Relaxed structures from a DFT study of these cases:
- an As vacancy with added H near the interface of Al2O3 on Ga-terminated GaAs(001)
- an As vacancy near the interface of Al2O3 on Ga-terminated GaAs(001)

They can include metastable forms and reference structures, such as a clean host or a free molecule. Learned potentials proposed many of the starting structures, and made any amorphous part.

A periodic cell (Al56As47Ga56H3O95, charge +2), relaxed in r2SCAN:
257
Lattice="11.3358 0 0 0 11.3358 0 -0.0466 0.1965 31.2178" pbc="T T T"
Ga 8.682 8.715 0.193
Ga 8.179 2.756 0.3
O 1.789 4.137 0.262
Ga 2.59 8.843 0.259
Ga 0.146 11.28 0.339
Ga 5.803 5.529 0.375
Ga 5.281 0.492 0.501
Ga 2.894 2.927 0.984
As 9.831 4.311 1.426
As 1.28 7.175 1.509
As 7.078 7.293 1.525
As 4.118 10.079 1.732
As 9.909 10.085 1.768
As 1.359 1.367 1.929
As 6.973 1.474 1.908
As 4.381 4.459 1.998
Ga 8.473 5.765 2.948
Ga 11.245 2.991 3.02
Ga 5.626 8.634 3.037
Ga 2.71 5.866 3.072
Ga 11.311 8.563 3.077
Ga 8.468 0.069 3.226
Ga 2.797 0.042 3.315
Ga 5.72 2.989 3.364
As 9.866 1.59 4.545
As 1.343 4.376 4.492
As 9.862 7.156 4.478
As 4.18 7.253 4.507
As 4.215 1.535 4.644
As 7.148 4.461 4.61
As 1.334 9.959 4.614
As 7.018 9.99 4.57
Ga 11.276 0.131 5.948
Ga 5.608 5.83 5.937
Ga 11.277 5.781 5.928
Ga 8.463 8.568 5.94
Ga 5.642 0.112 6.006
Ga 2.754 2.974 5.967
Ga 8.496 2.988 6.006
Ga 2.795 8.612 6
As 1.357 1.535 7.402
As 7.052 1.565 7.4
As 4.196 4.392 7.373
As 9.898 4.391 7.425
As 1.354 7.191 7.386
As 7.028 7.209 7.406
As 4.205 10.045 7.41
As 9.87 10.028 7.367
Ga 2.799 0.129 8.812
Ga 8.465 0.121 8.769
Ga 5.614 2.977 8.801
Ga 11.284 2.951 8.819
Ga 2.767 5.788 8.787
Ga 8.458 5.799 8.815
Ga 5.612 8.634 8.809
Ga 11.301 8.635 8.803
As 9.857 1.521 10.225
As 1.36 4.386 10.223
As 4.163 7.224 10.224
As 9.875 7.227 10.249
As 7.037 10.063 10.2
As 4.21 1.548 10.251
As 7.021 4.407 10.252
As 1.414 10.031 10.264
Ga 5.683 0.147 11.642
Ga 11.303 0.118 11.615
Ga 8.419 2.93 11.62
Ga 2.778 2.991 11.615
Ga 5.554 5.828 11.633
Ga 8.457 8.691 11.614
Ga 11.309 5.808 11.654
Ga 2.771 8.566 11.724
As 1.375 1.573 13.017
As 9.832 4.385 12.995
As 9.895 10.041 13.031
As 7.029 1.55 13.11
As 4.178 4.405 13.069
As 7.006 7.262 13.053
As 4.28 10.025 13.116
As 1.375 7.158 13.219
Ga 2.829 0.206 14.425
Ga -0.003 3.078 14.402
Ga 8.326 5.686 14.42
Ga 8.485 0.096 14.45
Ga 5.578 3.004 14.475
Ga 11.094 8.506 14.513
Ga 2.783 5.662 14.629
As 5.835 8.782 14.656
As 1.308 10.08 15.642
As 9.884 1.661 15.76
As 3.98 1.722 15.944
As 6.669 4.64 15.908
H 3.824 6.5 15.903
As 9.636 7.035 15.952
As 1.31 4.363 16.058
Ga 7.357 10.178 16.117
Ga 8.435 3.322 16.713
Ga 4.909 7.618 16.721
Ga 5.514 0.148 16.909
Ga 0.081 0.298 17.027
Ga 0.004 5.983 17.375
Ga 8.01 8.255 17.475
Ga 2.334 2.725 17.638
Ga 2.032 8.97 17.619
H 5.872 2.602 17.804
O 0.636 7.742 17.938
O 3.788 8.492 17.931
O 6.268 7.503 18.035
O 1.229 1.243 18.233
O 6.274 1.846 18.256
O 11.06 10.444 18.448
O 8.681 3.526 18.483
O 4.69 11.014 18.512
O 11.218 4.998 18.945
Al 10.861 8.749 18.882
O 2.91 3.865 18.985
O 9.24 8.042 18.966
O 2.169 9.997 19.25
Al 3.919 9.687 19.48
Al 7.548 2.379 19.576
Al 1.019 11.342 19.62
Al 5.326 0.746 19.746
Al 10.052 3.773 19.734
Al 5.87 7.523 19.839
O 7.004 0.643 20.221
O 6.419 3.71 20.158
Al 4.396 3.947 20.158
Al 1.364 4.7 20.164
O 4.904 5.851 20.153
O 9.16 2.238 20.337
O 1.848 6.56 20.261
O 0.383 3.09 20.387
O 7.373 6.758 20.422
O 6.323 9.234 20.45
O 4.399 2.084 20.535
O 4.183 8.227 20.626
O 11.283 8.576 20.606
Al 8.822 7.686 20.703
O 10.911 11.259 20.836
O 9.081 4.791 20.909
Al 7.297 5.071 20.891
O 4.367 10.84 20.94
O 1.895 0.846 21.038
Al 3.455 6.539 20.956
Al 7.408 10.502 21.237
O 3.036 4.583 21.289
O 8.791 9.341 21.288
Al 9.769 1.115 21.437
Al 0.536 7.028 21.414
Al 3.544 0.945 21.622
O 0.321 5.239 21.672
Al 10.459 9.771 21.679
Al 0.953 2.17 21.759
Al 5.09 9.29 22.05
O 9.884 7.055 22.065
O 8.555 0.273 22.264
Al 10.014 5.197 22.448
O 6.78 5.181 22.576
O 10.793 1.829 22.683
O 3.558 6.657 22.784
O 6.457 10.338 22.827
O 2.091 2.796 22.924
O 6.044 7.87 22.938
O 1.022 7.652 23.005
Al 2.901 4.438 23.068
O 4.033 0.782 23.298
O 6.665 2.109 23.267
Al 5.366 6.196 23.297
O 3.662 9.398 23.297
O 9.028 3.821 23.369
O 10.787 9.699 23.386
Al 7.242 3.772 23.573
O 4.578 4.439 23.57
Al 7.661 0.355 23.796
Al 2.617 7.938 23.767
Al 10.647 7.567 23.888
Al 7.109 8.88 24.046
Al 9.861 2.438 24.074
O 10.662 5.778 24.061
Al 5.307 1.571 24.237
O 1.537 0.667 24.295
Al 3.106 10.871 24.33
Al 0.433 10.652 24.523
O 2.022 4.474 24.631
O 8.244 10.172 24.56
Al 1.537 2.581 24.679
O 8.82 7.794 24.683
O 8.762 1.379 24.883
O 1.845 9.62 24.938
O 11.16 3.073 25.037
O 5.275 6.305 25.041
O 6.42 0.508 25.216
O 6.761 4.186 25.198
O 4.569 2.636 25.405
Al 4.957 4.455 25.361
Al 10.881 4.797 25.471
O 2.364 7.174 25.457
Al 9.495 9.382 25.507
O 11.063 8.17 25.59
O 6.076 8.956 25.57
O 4.002 11.377 25.822
O 10.645 10.767 25.857
Al 2.26 5.476 26.087
Al 1.378 8.451 26.23
Al 5.833 7.337 26.319
O 2.018 2.287 26.415
O 9.378 5.13 26.363
Al 5.65 10.524 26.36
Al 7.794 1.155 26.463
Al 8.945 7.095 26.53
Al 3.689 1.691 26.566
Al 7.576 4.57 26.746
O 3.791 4.861 26.661
O 0.631 5.259 26.796
O 7.314 6.506 26.793
O 7.929 2.789 27.071
O 8.879 8.913 27.098
O 4.624 7.241 27.589
Al 10.546 11.086 27.59
O 6.69 11.477 27.616
O 2.096 9.033 27.748
O 9.081 0.685 27.831
Al 0.862 2.304 27.823
O 4.81 9.852 27.82
O 6.068 4.53 27.863
O 10.678 3.173 28.032
O 9.914 6.919 28.031
O 0.703 0.559 28.062
O 4.358 1.653 28.172
Al 10.388 5.185 28.157
Al 4.53 5.548 28.286
Al 3.747 8.541 28.395
Al 9.017 2.668 28.469
O 11.014 9.696 28.543
O 8.639 4.521 28.801
Al 9.656 8.554 28.792
Al 4.838 11.305 28.782
Al 1.433 10.358 28.946
O 1.886 2.862 29.142
O 3.008 5.441 29.072
Al 7.703 11.457 29.24
Al 6.963 4.874 29.348
O 3.037 11.305 29.31
Al 3.166 1.736 29.524
O 0.101 5.364 29.624
O 8.43 9.841 29.732
Al 1.728 4.611 29.802
O 5.679 6.045 29.776
O 8.286 1.855 29.91
O 3.516 8.519 30.074
O 6.016 11.454 30.094
H 10.782 0.985 30.428
O 9.797 7.738 30.506
O 1.186 10.162 30.734
O 3.974 2.001 31.047
O 6.922 4.251 30.985
Ga 10.872 6.28 31.18

A periodic cell (Al56As47Ga56H3O95, charge +2), relaxed in r2SCAN:
257
Lattice="11.3358 0 0 0 11.3358 0 -0.0466 0.1965 31.2178" pbc="T T T"
Ga 8.684 8.711 0.191
Ga 8.179 2.755 0.296
O 1.782 4.129 0.261
Ga 2.588 8.838 0.266
Ga 0.146 11.277 0.339
Ga 5.804 5.525 0.368
Ga 5.283 0.49 0.512
Ga 2.891 2.927 0.992
As 9.831 4.31 1.422
As 1.278 7.171 1.509
As 7.079 7.291 1.517
As 4.118 10.078 1.735
As 9.91 10.085 1.765
As 1.358 1.364 1.93
As 6.976 1.478 1.909
As 4.383 4.461 1.994
Ga 8.476 5.77 2.944
Ga 11.246 2.992 3.019
Ga 5.632 8.634 3.034
Ga 2.715 5.869 3.073
Ga 11.315 8.565 3.076
Ga 8.473 0.071 3.225
Ga 2.802 0.045 3.317
Ga 5.722 2.995 3.363
As 9.869 1.594 4.543
As 1.348 4.378 4.488
As 9.866 7.16 4.475
As 4.189 7.254 4.503
As 4.22 1.54 4.643
As 7.152 4.469 4.603
As 1.339 9.962 4.612
As 7.024 9.992 4.566
Ga 11.284 0.138 5.946
Ga 5.619 5.836 5.939
Ga 11.287 5.788 5.924
Ga 8.472 8.575 5.939
Ga 5.652 0.119 6.003
Ga 2.759 2.979 5.968
Ga 8.499 2.997 5.998
Ga 2.809 8.62 5.993
As 1.361 1.542 7.402
As 7.061 1.576 7.395
As 4.209 4.393 7.371
As 9.902 4.399 7.412
As 1.374 7.197 7.374
As 7.037 7.221 7.406
As 9.881 10.037 7.364
As 4.214 10.055 7.404
Ga 2.809 0.136 8.811
Ga 8.484 0.143 8.765
Ga 5.618 2.974 8.807
Ga 11.281 2.962 8.812
Ga 2.791 5.8 8.779
Ga 8.47 5.807 8.809
Ga -0.007 8.647 8.789
Ga 5.625 8.655 8.808
As 9.873 1.534 10.236
As 1.37 4.397 10.196
As 7.032 4.408 10.239
As 4.181 7.241 10.219
As 9.907 7.238 10.222
As 7.048 10.101 10.189
As 4.211 1.544 10.265
As 1.427 10.045 10.264
Ga 0.005 0.146 11.634
Ga 8.409 2.931 11.627
Ga 2.749 2.988 11.601
Ga 0.006 5.823 11.634
Ga 5.591 5.851 11.616
Ga 8.514 8.741 11.555
Ga 5.689 0.146 11.676
Ga 2.794 8.589 11.725
As 4.143 4.441 13.01
As 9.885 4.37 12.955
As 7.098 7.304 12.961
As 9.906 10.082 13.021
As 1.405 1.579 13.073
As 7.015 1.578 13.146
As 1.383 7.189 13.212
As 4.31 9.987 13.154
Ga 8.462 5.767 14.316
Ga 5.456 3.026 14.445
Ga 11.283 3.052 14.447
Ga 2.923 0.238 14.485
Ga 11.115 8.556 14.498
Ga 8.465 11.412 14.478
Ga 2.744 5.639 14.599
As 5.897 8.649 14.647
As 1.298 10.17 15.627
As 6.765 4.681 15.676
As 9.754 1.717 15.798
H 3.875 6.346 15.938
As 9.665 7.101 15.931
As 4.059 1.733 16.043
As 1.282 4.37 16.057
Ga 7.271 10.172 16.122
Ga 5.508 6.764 16.362
Ga 8.041 3.083 16.94
Ga -0.001 0.357 17.011
Ga 5.783 0.395 17.132
Ga -0.006 6.023 17.353
Ga 8.019 8.297 17.48
Ga 2.328 2.74 17.623
Ga 1.97 9.11 17.621
O 6.864 1.879 17.893
O 0.66 7.787 17.943
O 6.295 7.395 17.989
O 3.709 8.464 18.078
O 1.174 1.287 18.216
H 3.543 7.567 18.401
O 11.056 10.448 18.421
O 8.621 3.773 18.516
O 4.717 11.108 18.617
O 11.211 5.079 18.945
Al 10.853 8.758 18.884
O 2.873 3.883 18.997
O 9.244 8.026 18.97
O 2.158 10.088 19.262
Al 7.505 2.382 19.504
Al 3.889 9.749 19.572
Al 0.967 11.395 19.603
Al 10.007 3.838 19.68
Al 5.867 7.528 19.793
Al 5.203 0.676 20.023
O 6.346 3.705 20.121
Al 4.378 3.949 20.138
Al 1.345 4.734 20.129
O 4.858 5.907 20.08
O 9.145 2.224 20.214
O 6.905 0.706 20.273
O 0.343 3.143 20.347
O 1.861 6.586 20.261
O 7.348 6.767 20.434
O 6.256 9.272 20.405
O 4.33 2.108 20.636
O 11.271 8.595 20.612
Al 8.819 7.67 20.702
O 4.141 8.257 20.696
O 10.854 11.267 20.803
O 9.066 4.792 20.934
Al 7.282 5.055 20.851
O 1.812 0.887 21.031
Al 3.454 6.542 20.997
O 4.245 10.866 21.079
Al 7.378 10.506 21.223
O 3.059 4.614 21.299
O 8.751 9.333 21.276
Al 9.724 1.144 21.378
Al 0.537 7.048 21.412
Al 0.895 2.236 21.719
O 0.329 5.257 21.671
Al 10.42 9.791 21.671
Al 3.393 1.057 21.761
O 9.883 7.062 22.069
Al 5.057 9.273 22.106
O 8.536 0.282 22.234
Al 10.014 5.202 22.446
O 6.748 5.163 22.541
O 10.748 1.871 22.631
O 3.567 6.642 22.818
O 6.443 10.332 22.817
O 2.136 2.739 22.874
O 1.027 7.657 23.009
O 6.045 7.862 22.951
Al 2.927 4.417 23.065
O 6.659 2.102 23.276
Al 5.374 6.185 23.316
O 4.014 0.782 23.378
O 9.014 3.834 23.379
O 3.666 9.376 23.374
O 10.778 9.696 23.374
Al 7.227 3.773 23.562
O 4.587 4.417 23.601
Al 7.654 0.347 23.782
Al 2.615 7.917 23.793
Al 10.645 7.567 23.881
Al 9.841 2.437 24.057
O 10.666 5.777 24.058
Al 7.117 8.86 24.056
O 1.52 0.655 24.292
Al 5.317 1.57 24.27
Al 3.103 10.851 24.39
O 8.247 10.164 24.537
Al 0.419 10.637 24.523
O 2.019 4.431 24.605
Al 1.537 2.55 24.669
O 8.805 7.787 24.682
O 8.761 1.365 24.869
O 11.159 3.056 25.007
O 1.825 9.619 24.975
O 5.283 6.298 25.058
O 6.423 0.486 25.219
O 6.774 4.194 25.192
Al 4.973 4.447 25.392
O 4.602 2.628 25.453
Al 10.87 4.778 25.458
O 2.341 7.154 25.465
Al 9.484 9.376 25.508
O 11.047 8.162 25.587
O 6.087 8.949 25.584
O 10.629 10.761 25.854
O 3.998 11.364 25.874
Al 2.248 5.447 26.069
Al 1.36 8.434 26.249
Al 5.84 7.331 26.335
O 2.019 2.275 26.409
O 9.377 5.122 26.354
Al 5.656 10.512 26.383
Al 7.797 1.141 26.457
Al 8.948 7.087 26.528
Al 3.694 1.688 26.593
Al 7.584 4.561 26.747
O 3.774 4.851 26.658
O 0.625 5.231 26.78
O 7.32 6.498 26.809
O 7.926 2.777 27.059
O 8.871 8.904 27.097
O 4.618 7.231 27.59
Al 10.545 11.079 27.587
O 6.698 11.469 27.619
O 9.085 0.684 27.826
Al 0.861 2.293 27.82
O 6.054 4.52 27.844
O 2.095 9.014 27.761
O 4.821 9.836 27.845
O 10.674 3.162 28.022
O 9.924 6.911 28.022
O 0.704 0.548 28.056
Al 10.385 5.173 28.149
O 4.357 1.646 28.199
Al 4.516 5.539 28.284
Al 3.747 8.527 28.408
Al 9.014 2.652 28.459
O 11.014 9.685 28.533
O 8.624 4.512 28.776
Al 9.654 8.545 28.791
Al 4.825 11.291 28.803
Al 1.428 10.345 28.95
O 1.881 2.852 29.14
O 2.996 5.435 29.071
Al 7.698 11.451 29.244
Al 6.95 4.861 29.334
O 3.027 11.294 29.319
Al 3.157 1.726 29.541
O 0.092 5.35 29.619
O 8.432 9.837 29.729
Al 1.72 4.601 29.802
O 5.668 6.03 29.766
O 8.283 1.849 29.905
O 3.521 8.509 30.086
O 6.015 11.446 30.101
H 10.791 0.98 30.42
O 9.795 7.731 30.5
O 1.178 10.149 30.734
O 6.923 4.246 30.973
O 3.97 1.994 31.058
Ga 10.87 6.273 31.177

A periodic cell (Al56As47Ga56H3O95), relaxed in r2SCAN:
257
Lattice="11.3358 0 0 0 11.3358 0 -0.0466 0.1965 31.2178" pbc="T T T"
O 1.746 4.094 0.242
Ga 8.651 8.686 0.176
Ga 8.161 2.729 0.3
Ga 2.574 8.825 0.258
Ga 0.113 11.254 0.328
Ga 5.782 5.495 0.369
Ga 5.26 0.471 0.495
Ga 2.856 2.899 0.984
As 9.798 4.295 1.405
As 1.246 7.16 1.491
As 7.04 7.271 1.501
As 4.083 10.07 1.72
As 9.862 10.065 1.748
As 1.313 1.344 1.913
As 6.935 1.457 1.897
As 4.339 4.44 1.981
Ga 8.428 5.742 2.938
Ga 11.194 2.966 3.011
Ga 5.577 8.612 3.02
Ga 2.662 5.844 3.064
Ga 11.261 8.539 3.066
Ga 8.408 0.037 3.222
Ga 2.744 11.355 3.308
Ga 5.664 2.964 3.358
As 9.796 1.574 4.512
As 1.282 4.359 4.468
As 9.805 7.134 4.457
As 4.12 7.244 4.473
As 4.149 1.516 4.629
As 7.09 4.446 4.583
As 1.272 9.939 4.591
As 6.943 9.962 4.553
Ga 11.191 0.107 5.922
Ga 5.539 5.818 5.91
Ga 11.214 5.756 5.925
Ga 8.383 8.534 5.929
Ga 5.554 0.081 6.008
Ga 2.678 2.953 5.959
Ga 8.424 2.963 5.99
Ga 2.729 8.59 5.987
As 4.125 4.389 7.322
As 9.776 10.009 7.319
As 1.248 1.52 7.359
As 6.979 1.532 7.363
As 9.816 4.369 7.398
As 1.287 7.179 7.357
As 6.941 7.183 7.385
As 4.098 10.028 7.409
Ga 5.526 2.955 8.746
Ga 2.631 0.099 8.808
Ga 8.376 0.086 8.764
Ga 11.18 2.921 8.816
Ga 2.71 5.781 8.767
Ga 8.362 5.76 8.81
Ga 5.534 8.624 8.807
Ga 11.199 8.618 8.764
As 4.066 1.558 10.13
As 9.762 1.476 10.226
As 6.952 4.312 10.21
As 1.271 4.377 10.156
As 4.086 7.219 10.198
As 9.78 7.224 10.184
As 6.954 10.054 10.188
As 1.19 10.039 10.263
Ga 5.479 0.158 11.53
Ga 2.64 2.947 11.559
Ga 5.55 5.806 11.559
Ga 11.192 5.781 11.577
Ga 2.637 8.614 11.645
Ga 8.397 8.662 11.621
Ga 8.316 2.831 11.669
Ga 11.092 0.098 11.775
As 9.824 4.288 12.946
As 4.062 4.408 12.888
As 6.964 7.225 12.949
As 4.128 10.05 12.943
As 6.812 1.457 13.1
As 1.272 1.581 13.058
As 1.203 7.185 13.079
As 9.549 10.102 13.256
Ga 8.419 5.76 14.235
Ga 2.827 0.208 14.357
Ga 5.356 3.004 14.35
Ga 2.783 5.799 14.391
Ga 5.825 8.917 14.37
Ga 11.214 3.009 14.53
Ga 11.129 8.693 14.467
Ga 7.433 10.95 14.744
As 6.868 4.49 15.589
As 4.23 7.314 15.651
As 1.404 10.099 15.683
As 9.704 1.618 15.84
As 9.791 6.997 15.835
As 1.45 4.347 15.924
As 4.098 1.641 15.967
Ga 6.319 0.694 16.729
Ga 0.011 0.262 16.964
Ga 8.305 3.241 17.017
Ga 5.563 5.902 17.092
Ga 2.674 8.501 17.063
Ga 0.274 6.018 17.222
Ga 2.343 2.674 17.55
O 1.085 7.673 17.839
Ga 8.621 6.607 17.902
O 7.036 2.068 17.956
H 4.845 10.167 18.003
O 6.771 7.071 18.078
O 5.37 11.03 18.143
O 1.249 1.21 18.175
H 4.872 4.93 18.179
O 8.791 4.609 18.315
O 3.928 8.952 18.38
O 10.975 10.427 18.386
O 0 5.126 18.871
Al 0.091 8.765 18.874
O 9.788 7.676 18.951
O 2.765 3.746 19.087
Al 9.999 4.04 19.627
O 1.672 9.833 19.629
Al 0.88 11.413 19.55
Al 5.238 0.334 19.743
Al 7.301 2.258 19.68
Al 6.313 7.607 19.75
Al 3.292 9.371 19.935
O 9.039 2.368 20.008
Al 4.404 3.676 20.004
Al 1.34 4.705 20.008
O 6.345 3.724 20.184
O 6.867 0.593 20.282
O 4.433 1.877 20.314
O 0.254 3.149 20.293
O 5.353 6.277 20.439
O 2.043 6.45 20.351
O 7.771 6.872 20.441
O 6.232 9.212 20.532
Al 9.3 7.703 20.677
O 11.238 8.47 20.717
O 10.812 11.387 20.733
O 4.113 10.775 20.783
Al 7.219 5.221 20.879
O 1.821 0.949 20.975
O 9.073 4.782 20.989
Al 3.688 6.46 21.061
Al 9.688 1.297 21.24
O 3.823 8.263 21.164
O 8.865 9.365 21.168
O 3.552 4.572 21.292
Al 7.439 10.447 21.253
Al 3.464 0.96 21.547
Al 0.716 6.986 21.478
O 0.375 5.224 21.644
Al 10.498 9.898 21.625
Al 0.909 2.293 21.669
O 8.554 0.36 22.159
O 9.969 7.03 22.229
Al 5.127 9.126 22.175
O 10.727 1.944 22.55
Al 10.049 5.179 22.473
O 6.854 5.204 22.607
O 2.13 2.876 22.803
O 6.489 10.3 22.821
O 3.606 6.454 22.948
O 6.104 7.813 23.049
Al 3.112 4.457 23.053
O 1.13 7.636 23.068
O 4.064 0.773 23.214
O 6.709 2.103 23.263
O 10.886 9.828 23.31
O 9.05 3.844 23.438
Al 5.469 6.121 23.382
O 3.778 9.354 23.497
Al 7.26 3.778 23.587
Al 7.712 0.344 23.749
O 4.749 4.331 23.675
Al 2.734 7.853 23.806
Al 10.732 7.487 23.889
Al 9.888 2.43 24.035
O 10.779 5.712 24.095
Al 7.202 8.815 24.099
O 1.594 0.721 24.232
Al 5.338 1.552 24.211
Al 3.146 10.869 24.341
O 8.338 10.146 24.475
Al 0.475 10.718 24.502
Al 1.614 2.61 24.609
O 2.161 4.434 24.61
O 8.839 7.763 24.722
O 8.811 1.353 24.856
O 11.219 3.03 24.992
O 1.857 9.707 25.004
O 5.331 6.268 25.124
O 6.473 0.466 25.177
O 6.851 4.186 25.234
O 4.673 2.588 25.457
Al 5.05 4.408 25.467
Al 10.909 4.728 25.492
O 2.4 7.177 25.5
Al 9.563 9.375 25.485
O 11.102 8.184 25.551
O 6.172 8.939 25.623
O 10.679 10.781 25.841
O 4.056 11.388 25.803
Al 2.304 5.448 26.07
Al 1.409 8.483 26.219
Al 7.827 1.138 26.432
O 2.057 2.275 26.378
O 9.425 5.115 26.38
Al 5.888 7.326 26.374
Al 5.689 10.516 26.355
Al 8.979 7.102 26.533
Al 3.719 1.679 26.57
O 3.808 4.828 26.701
Al 7.642 4.555 26.783
O 0.686 5.192 26.786
O 7.368 6.501 26.865
O 7.957 2.761 27.065
O 8.93 8.927 27.082
O 4.645 7.236 27.611
Al 10.571 11.084 27.573
O 6.723 11.466 27.592
O 9.109 0.678 27.819
Al 0.888 2.304 27.775
O 6.074 4.511 27.84
O 2.105 9.025 27.762
O 4.812 9.85 27.806
O 0.728 0.559 28.04
O 10.691 3.155 28.01
O 9.971 6.925 28.011
Al 10.399 5.176 28.146
O 4.363 1.632 28.183
Al 4.529 5.541 28.302
Al 3.754 8.534 28.398
Al 9.039 2.625 28.46
O 11.03 9.701 28.537
O 8.632 4.507 28.767
Al 9.675 8.556 28.787
Al 4.818 11.283 28.792
Al 1.437 10.352 28.948
O 1.899 2.865 29.103
O 3.014 5.451 29.106
Al 7.701 11.441 29.226
Al 6.958 4.848 29.337
O 3.029 11.294 29.312
Al 3.157 1.728 29.52
O 0.096 5.348 29.612
O 8.426 9.824 29.706
Al 1.723 4.6 29.791
O 5.68 6.019 29.765
O 8.284 1.832 29.897
O 3.53 8.528 30.077
O 6.012 11.432 30.081
H 10.766 0.939 30.389
O 9.78 7.721 30.484
O 1.175 10.146 30.726
O 3.956 1.987 31.041
O 6.901 4.213 30.963
Ga 10.856 6.259 31.175
